Computed values

180° domain wall on (010) in polar orthorhombic (Pca21) ZrO2, with the tetragonal pattern kept and the polar layers shifted by half a cell, at +2% biaxial strain across the polar axis by DFT (r2SCAN) (remark: not checked against measurements) => wall energy 189.2 mJ/m², barrier for the whole wall to move one step (with oxygen staying in its cation tetrahedron) 18.2 mJ/m², change in polarization across the wall (with oxygen staying in its cation tetrahedron) 84.7 μC/cm²
180° domain wall on (100) in polar orthorhombic (Pca21) Hf0.5Zr0.5O2, with the tetragonal pattern kept and the polar layers in register, cations ordered in planes that alternate along c by DFT-PBEsol (remark: not checked against measurements) => wall energy 219.3 mJ/m², barrier for the whole wall to move one step (with oxygen staying in its cation tetrahedron) 106.5 mJ/m², change in polarization across the wall (with oxygen staying in its cation tetrahedron) 108.8 μC/cm²
the 180° domain wall on (100) in polar orthorhombic (Pca21) HfO2, with the tetragonal pattern kept and the polar layers in register, at +2% biaxial strain across the polar axis by LDA on r²SCAN+rVV10 geometries (remark: not checked against measurements) => wall energy 232.7 mJ/m², barrier for the whole wall to move one step (with oxygen staying in its cation tetrahedron) 146.0 mJ/m²